Calculated properties

[LDA] Hf₃TaS₂TeSe₅ (No. 6) (remark: doubtful: it includes the strain energy of another functional's geometry): energy of mixing from Hf3TaS2Se6 and Hf3TaS2Te6 in the P2/m structure = 9.418 meV/atom
[PBEsol+DMFT] TiAuAl (P63/mmc), (11-20) surface, 4.4 Å film: largest lasting moment of a d shell in the paramagnet = 0.471 μB, largest instantaneous moment of a d shell = 1.712 μB, mass enhancement of the quasiparticles = 1.337
[HSE06] SiN₂ (No. 205), Au substitutional on Si (Au_Si), substituted fraction x = 1/8: substitution energy = 8.88 eV
[optB88-vdW] Nb₃Ru₄In (No. 166): density of states within about 0.4 eV of the Fermi level = 1.030 states/eV per atom
[HSE06] ordered Mg₀.₅Cd₀.₂₅Zn₀.₂₅Te(112̄0) surface (No. 160), 11.2-Å-thick slab: ionization energy = 5.99 eV
[r2SCAN] Nb5Ru6Pd (Immm): energy of formation = -0.28 eV/atom
[PBEsol] CoZnO₂ (No. 7): density of states within about 0.4 eV of the Fermi level = 0.458 states/eV per atom, largest spin moment on one atom = 2.137 μB
[PET-OMAD-S (machine-learned potential)] Hf₃NbC₄ (No. 65), neutral vacancy on the C sublattice (V_C) (next to 5 Hf and 1 Nb), relative to the pure elements, supercell of 32 atoms: defect formation energy = 1.47 eV